First-principles data

Σ5 (210)[001] symmetric tilt GB in CsCl-type NiAl with Ti on Al sites, solute coverage of 1.36 nm⁻² by r²SCAN -> shortest Ti-Ni distance 2.46 Å, shortest Ti-Al distance 2.88 Å, Bader charge of the Ti solute 1.38 e, expansion normal to the boundary, relative to the clean one 0.00 Å
MnP-type NiSi (111) twin boundary with Ti in place of Si, solute coverage of 0.88 nm⁻² by r²SCAN -> shortest Ti-Ni distance 2.38 Å, shortest Ti-Si distance 2.71 Å, expansion normal to the boundary, relative to the clean one 0.02 Å